formula; case; functional; angle subtended at Ge by two F atoms [°]
gaseous GeMe2F2⁺; doublet, cation of: difluorodimethylgermane; ωB97X-D3(BJ); 109